Simulation summary

When a (110) slab of RhTa2Zr2 (space group I4/mmm) (7.0 Å thin film) is calculated with BEEF-vdW, the DOS within ~0.2 eV of E_F is 1.190 states/eV per atom.

When Nb2Ta3Te4 (space group Cm) is calculated with DFT (PBEsol), the DOS within ~0.4 eV of E_F is 0.603 states/eV per atom, the shear modulus (VRH average) is 43.65 GPa, the VRH-averaged elastic modulus E is 114.7 GPa, the highest Γ-point phonon frequency of the simulation cell is 229.9 cm⁻¹, the Poisson's ratio from the Hill-averaged bulk and shear moduli is 0.314 and the longitudinal wave velocity of the polycrystalline aggregate is 3.858 km/s.

When Cu3Au (space group I4/mmm) is calculated with HSE06 hybrid DFT, the DOS within ~0.4 eV of E_F is 0.239 states/eV per atom.

When Au5Ag6Sn (space group Immm) is calculated with PET-MAD-S 1.6 (machine-learned potential), the atomic volume is 18 Å3/atom.

When a neutral P vacancy in BSiPN4 (space group R3) (49-atom cell) is calculated with HSE06 hybrid DFT, the theoretical maximum bandgap in the neighbourhood of the Fermi energy is 2.511 eV, the theoretical energy gap between occupied and unoccupied states is 2.511 eV, the net magnetic moment of the simulation cell (spin only) is 1 μ_B and the highest spin magnetic moment among all atomic sites is 0.286 μ_B.

We ran HSE06+D3 on a sheet of Zr2TiSe6 (space group P-31m) (2 layers) and found that its ⟨d_NN⟩ is 2.592 Å, its thickness t measured between outermost atomic centres is 9.402 Å and its average layer spacing d_avg is 6.306 Å.

When the point defect H_i^{0} in ordered Ga0.5Al0.5Bi (space group R3m) (supercell size: 28 atoms) is calculated with r2SCAN-L, the DOS within ~0.4 eV of E_F is 0.124 states/eV per atom.

We ran HSE06 hybrid DFT on the point defect Fe_Ni (4-fold site) in ZnNi3Ca2Si4 (space group C222) (on 1 of 9 sublattice sites) (remark: doubtful) and found that its net magnetic moment of the simulation cell (spin only) is 2.869 μ_B.

We ran r2SCAN meta-GGA on ordered Sn0.2Ge0.6Si0.2 (space group P1) and found that its DOS within ~0.4 eV of E_F is 0.042 states/eV per atom.

When a (100) slab of NiCoCaGe2 (space group I-4m2) (4.0 Å thin film) is calculated with HSE06 hybrid DFT, the DOS within ~0.2 eV of E_F is 0.383 states/eV per atom, the spin polarization near the Fermi level is -27.71 % and the highest spin magnetic moment among all atomic sites is 2.013 μ_B.

When Ni2CaP4 (space group Fddd) is calculated with SevenNet-l3i5 (machine-learned potential), the minimum optical phonon frequency ω_min at the Γ point (imaginary modes negative) is 78.55 cm⁻¹.

When Ni4Rh5 (space group I4/mmm) is calculated with HSE06 hybrid DFT (remark: doubtful: it includes the strain energy of another functional's geometry), the ΔE_f is -0.1 eV atom⁻¹.

We ran r2SCAN+D3(BJ) on the point defect O_N (site 3 of 6) in Al2In2N3Sb (space group Pm) (on 1 of 12 sublattice sites) and found that its DOS within ~0.4 eV of E_F is 0.114 states/eV per atom.

We ran optB88-vdW on a (110) slab of Hf4CN (space group I41md) (5.3 Å thin film) (remark: doubtful: it includes the strain energy of another functional's geometry) and found that its surface energy γ is 2.6 J/m^2.

We ran DFT-LDA on a (100) slab of NiRb2Cl5 (space group I4mm) (7.0 Å thin film) and found that its CBM depth below vacuum is 5.7 eV.

We ran r2SCAN meta-GGA on K substituting for Rb in RbCaH2F (space group P4/mmm) (1 in 6) and found that its substitution energy E_sub is 0.1 eV.

We ran DFT (PBEsol) on a (10-10) slab of WV2 (space group P63/mmc) (12.7 Å thin film) and found that its surface energy γ is 3.2 J/m^2.

We ran HSE06 hybrid DFT on the point defect C_i^{0} in Y5Ge3 (space group Fmmm) (supercell size: 32 atoms) and found that its DOS within ~0.4 eV of E_F is 0.527 states/eV per atom.

When a (110) surface slab of Cu4Pd4Mn (~11 Å thick, indexed on the ordered crystal's axes) is calculated with r2SCAN meta-GGA, the vacuum work function is 4.8 eV.

When Cl substituting for Se (site 1 of 2) in Sc8As3PSe4 (space group R-3m) (1 in 8) is calculated with HISS, the DOS within ~0.4 eV of E_F is 0.324 states/eV per atom.

When the point defect Va_Mg^{0} in VIn2MgO6 (space group R3) (supercell size: 40 atoms) is calculated with DFT (PBEsol) (remark: doubtful: the cell isn't fully relaxed), the DOS within ~0.4 eV of E_F is 0.259 states/eV per atom, the spin polarization near the Fermi level is 79.18 %, the net magnetic moment of the simulation cell (spin only) is 2 μ_B and the highest spin magnetic moment among all atomic sites is 0.513 μ_B.

When the point defect Pd_Sb^{0} (5-fold site) in ordered LaPd2Sb1.5As0.5 (space group P-4m2) (supercell size: 30 atoms) is calculated with r2SCAN meta-GGA, the DOS within ~0.4 eV of E_F is 0.452 states/eV per atom.

When a (110) surface slab of Al4Co5Fe (approximately 8 Å thick, with Sn on the outermost Al sites) is calculated with DFT (PBEsol), the DOS within ~0.2 eV of E_F is 0.552 states/eV per atom, the spin polarization near the Fermi level is -8.90 % and the highest spin magnetic moment among all atomic sites is 2.731 μ_B.

We ran HISS on the point defect Va_Ti^{0} in AlNiPdTi (space group F-43m) (supercell size: 32 atoms) and found that its DOS within ~0.4 eV of E_F is 0.404 states/eV per atom.

We ran DFT (PBEsol) on a (001) film of SrCa4Au2 (about 8 Å thick (on the ordered crystal's own axes), with Y for the outermost Ca) and found that its theoretical VBM–CBM gap is 0.0 eV.

When the (10-10) surface of MnCuGa (space group P-62m) (20.1 Å film) is calculated with r2SCAN+rVV10, the net magnetic moment μ is 1.3 Bohr magnetons per atom.

We ran DFT (PBEsol) on a neutral N vacancy (next to 4 In) in In4Al2N5As (space group Cm) (36-atom cell) and found that its DOS within ~0.4 eV of E_F is 0.162 states/eV per atom.

We ran HSE06 hybrid DFT on Ga4Pt3PdLa3 (space group Imm2) and found that its DOS within ~0.4 eV of E_F is 0.560 states/eV per atom and its enthalpy of mixing ΔH_mix from the Immm end members La3Pd4Ga4 and La3Pt4Ga4 is -16.08 meV per atom.

We ran HSE06 hybrid DFT on the point defect Va_N^{0} (next to 2 Al, 2 In and 2 Sc) in ordered Sc0.5In0.25Al0.25N (space group Cmmm) (supercell size: 48 atoms) and found that its theoretical maximum bandgap in the neighbourhood of the Fermi energy is 1.566 eV and its theoretical energy gap between occupied and unoccupied states is 0.000 eV.

We ran HSE06 hybrid DFT on the (100) surface of Ni6GeTe2 (space group I4mm) (5.5 Å film) (remark: doubtful: it includes the strain energy of another functional's geometry) and found that its surface energy γ is 1.2 J/m^2.

When a (10-10) slab of ZnCoZr (space group P-62m) (11.7 Å thin film) is calculated with MVS, the vacuum work function is 3.7 eV.

We ran r2SCAN+SOC on Y8Ge3PS4 (space group R-3m) and found that its DOS within ~0.4 eV of E_F is 0.185 states/eV per atom.